Computed values

At the rev-vdW-DF2//r2SCAN+rVV10 level, the reaction Ru(EtCp)2 → C14H17Ru* + H* (by C-H scission; Ru(EtCp)2 = bis(ethylcyclopentadienyl)ruthenium) at a full inhibitor layer of diethyl disulfide (bound by Et2S2 → 2 C2H5S*; 2.5 per nm²), less one molecule per cell, on bare Ru(0001) (1.57 nm² cell) (remark: not checked against measurements) shows a transition-state energy relative to the separated reactants of -0.43 eV, an activation energy E_a referenced to the adsorbed state of 0.54 eV, a change in transition-state energy due to the inhibitor (inhibited − uninhibited, most favorable site on each) of 1.41 eV and an energy change of reaction from isolated reactants to adsorbed products of -1.30 eV.
At the r2SCAN with semicore states level, an O atom (bonded to 1 In, 1 Ga and 1 Zn at 1.83 to 2.14 Å) in amorphous InGaZnO4 of low density (5.53 g/cm³) (defect-free, quenched sample 1) (remark: such values missed their lab check; a learned potential made the glass) shows a ¹⁷O C_Q of -3.87 MHz.
According to ωB97M-V//PBE0-D3(BJ), the gas-phase reaction WOI4 → WI4 + O (remark: not checked against measurements; unsure, as CCSD(T) disagrees) has a reaction enthalpy Δ_rH at T = 298 K of 517.1 kJ/mol.
At the optB88-vdW//rev-vdW-DF2 level, the reaction Rh(CH2CHCH2)(CO)2(g) → Rh(s) + 1/2 CH3CHCH2(g) + 1/2 CH2CCH2(g) + 2 CO(g) (remark: this method missed its lab check, putting depositions too far uphill) shows a ΔE_elec of reaction of 1.54 eV, a free energy of reaction, ΔG_r, at 200 °C and a partial pressure of 1 bar for each gas of 0.06 eV, a free energy of reaction, ΔG_r, at 300 °C and a partial pressure of 1 bar for each gas of -0.23 eV and a free energy of reaction, ΔG_r, at 400 °C and a partial pressure of 1 bar for each gas of -0.50 eV.
At the DD-PBE0 on r2SCAN+rVV10 geometries level, perovskite SrTiO3:Mg,Ta (1 Mg_Ti + 2 Ta_Ti per 4 f.u.) (lowest-energy arrangement identified, zero stress, space group P-1) (remark: not checked against measurements; its symmetry isn't settled) shows a calculated energy gap of 3.51 eV.
At the rev-vdW-DF2//r2SCAN+rVV10 level, initially clean amorphous HfO2 with 0.8 O atoms per nm² each replaced by 2 Br (lateral cell area of 1.20 nm²) (remark: one patch of a glass that a learned potential made) shows a vacuum-level shift ΔE_vac from the unmodified surface, with the slab-interior potential as reference of 0.46 eV.
At the ωB97M-V//r2SCAN+rVV10 level, the reaction AlCl3(PMe3)* + PMe3(g) → AlCl3(PMe3)2* at a top Al atom (originally bonded to 3 O) on clean surface of amorphous Al2O3 (lateral cell area of 1.11 nm²) (remark: not checked against measurements; a state may be metastable; one patch of a glass that a learned potential made) shows a reaction energy of ligand uptake of -0.26 eV.
According to r2SCAN+rVV10, the reaction O-H* + HfCp(NMe2)3 → O-Hf(C5H5)(NMe2)2* + HNMe2 (HfCp(NMe2)3 = (cyclopentadienyl)tris(dimethylamido)hafnium) at a full inhibitor layer of trimethoxy(propyl)silane (bound by Si(nPr)(OMe)3 + H* → SiC5H13O2* + CH4O; 2.8 per nm²), less one molecule per cell, on amorphous SiO2 with 4.1 OH per nm² (1.45 nm² cell) (remark: not checked against measurements; from a constrained structure, not a true saddle; one patch of a glass that a learned potential made; the slab has a lower form; the top may be a constrained point on the way into the layer) has a transition-state energy relative to the separated reactants of 0.04 eV and a change in transition-state energy due to the inhibitor (inhibited − uninhibited, most favorable site on each) of 1.63 eV.
According to r2SCAN meta-GGA, Ta-substituted In2O3 (Ia-3, 3.12% of In atoms replaced, dopant density 9.5×10²⁰ cm⁻³) (periodic supercell, dopant charge state q = 0, site next to 6 O, undoped r2SCAN cell parameters, site point group 2, SOC not included) (remark: not checked against measurements; another form is close in energy, and other methods may prefer it) has an electron Fermi energy (E_F − E_c) from the unperturbed host band structure at the same carrier concentration of 1.691 eV and a D(E_F) for rigid bands of the pure host at matched electron density of 2.4e+21 per eV per cm³.
According to RPBE, GaN [P63mc] (hexagonal wurtzite, tensile loading parallel to [2-1-13], cell otherwise free to deform) (remark: not checked against measurements) has a nominal tensile strain at the stress maximum of 17.5 %.
According to PBE0-D3(BJ)//ωB97X-D3(BJ), electron-impact dissociative attachment of TiF3 gas forming TiF2 and F⁻ (remark: not checked against measurements) has a thermodynamic energy threshold E_thr at 0 K of 2.99 eV.
According to optB88-vdW//rev-vdW-DF2, Zn(C2H5) adsorbed on W(110) (remark: the same calculation in rev-vdW-DF2 missed its lab check) has a formation energy E_f with respect to solid zinc and gaseous CH4 and H2 of 0.67 eV.